DFT results

| crystal | system | method | remark | result |
|---|---|---|---|---|
| 8-layer stack of BN in Ab Bc Ca Ab Bc Ca Ab Bc stacking | sites labeled bottom to top, uppercase for anions and lowercase for cations | HSE06 on r2SCAN+rVV10 geometries | not checked against measurements | valence band edge E_v(K) relative to the vacuum above the top surface -5.803 eV; layer-resolved VBM weight (layer 1, numbered bottom to top) 100 %; layer-resolved VBM weight (layer 2, numbered bottom to top) 0.00 %; layer-resolved VBM weight (layer 3, numbered bottom to top) 0.00 %; layer-resolved VBM weight (layer 4, numbered bottom to top) 0.00 %; layer-resolved VBM weight (layer 5, numbered bottom to top) 0.00 % |
| bilayer H-WSTe (top, S-W-Te upward)/WSe2 (bottom) with stacking order AbA CbC | stacking sequence read from the bottom up, capital letters denote anions, lattice-matched by strain | rev-vdW-DF2 with spin-orbit coupling | not checked against measurements | valence band edge E_v(K) relative to the vacuum above the top surface -3.790 eV; layer-resolved VBM weight (layer 1, numbered bottom to top) 99 %; layer-resolved VBM weight (layer 2, numbered bottom to top) 1 %; conduction band minimum at 0.56 of the way along Γ–K relative to the top vacuum level -3.339 eV; proportion of the conduction-band-edge state localised in layer 1 from the bottom 4 %; proportion of the conduction-band-edge state localised in layer 2 from the bottom 96 % |
| an antiparallel bilayer of PtSe2 in AbC AcB stacking | under a vertical pressure of 1 GPa, sites lettered from the bottom, anions in capitals | HSE06 on r2SCAN+rVV10 geometries | not checked against measurements | VB maximum position w.r.t. the vacuum above the slab (at 0.21 of the Γ→K segment) -5.442 eV; layer-resolved VBM weight (layer 1, numbered bottom to top) 52 %; layer-resolved VBM weight (layer 2, numbered bottom to top) 48 %; CBM with respect to the top-surface vacuum level (at 0.50 of the distance from Γ to M) -4.342 eV; proportion of the conduction-band-edge state localised in layer 1 from the bottom 45 %; proportion of the conduction-band-edge state localised in layer 2 from the bottom 55 % |
| two-layer HfSe2 with antiparallel alignment and atomic planes ordered AbC AcB from bottom to top | biaxial strain of -2%, stacking sequence read from the bottom up, capital letters denote anions | optB86b-vdW | not checked against measurements; rough, as the gap is nearly or fully closed | vacuum-aligned VBM (upper-side vacuum) -5.300 eV; E_CBM − E_vac (top side) -5.188 eV |
| two-layer HfS2 with antiparallel alignment and atomic planes ordered AbC AcB from bottom to top | biaxial strain of -2%, stacking sequence read from the bottom up, capital letters denote anions | DFT-LDA | not checked against measurements | vacuum-aligned VBM (upper-side vacuum) -6.118 eV; E_CBM − E_vac (top side) -5.545 eV |
| parallel bilayer of PtS2 on H-MoTe2 in AbA BcA stacking | stacking sequence read from the bottom up, capital letters denote anions, lattice-matched by strain | r2SCAN+rVV10 | not checked against measurements | valence band edge E_v(K) relative to the vacuum above the top surface -5.456 eV; layer-resolved VBM weight (layer 1, numbered bottom to top) 100 %; layer-resolved VBM weight (layer 2, numbered bottom to top) 0.00 %; conduction band minimum at 0.73 of the way along Γ–K relative to the top vacuum level -4.625 eV; proportion of the conduction-band-edge state localised in layer 1 from the bottom 10 %; proportion of the conduction-band-edge state localised in layer 2 from the bottom 90 % |
| a bilayer of WSSe (S-W-Se from the bottom) on MoSSe (S-Mo-Se from the bottom) in AbA BaB stacking | sites lettered from the bottom, anions in capitals, strained to a common lattice | rev-vdW-DF2 with spin-orbit coupling | not checked against measurements | energy of the valence band top at the Gamma point measured from the vacuum level above -4.676 eV; layer-resolved VBM weight (layer 1, numbered bottom to top) 74 %; layer-resolved VBM weight (layer 2, numbered bottom to top) 26 %; conduction band minimum at 0.55 of the way along Γ–K relative to the top vacuum level -3.696 eV; proportion of the conduction-band-edge state localised in layer 1 from the bottom 15 %; proportion of the conduction-band-edge state localised in layer 2 from the bottom 85 % |
| 5-layer stack of WS2 in AbA CaC BcB CaC AcA stacking | sites labeled bottom to top, uppercase for anions and lowercase for cations | HSE06 on r2SCAN+rVV10 geometries | not checked against measurements | energy of the valence band top at the Gamma point measured from the vacuum level above -5.537 eV; layer-resolved VBM weight (layer 1, numbered bottom to top) 9 %; layer-resolved VBM weight (layer 2, numbered bottom to top) 30 %; layer-resolved VBM weight (layer 3, numbered bottom to top) 33 %; layer-resolved VBM weight (layer 4, numbered bottom to top) 23 %; layer-resolved VBM weight (layer 5, numbered bottom to top) 5 % |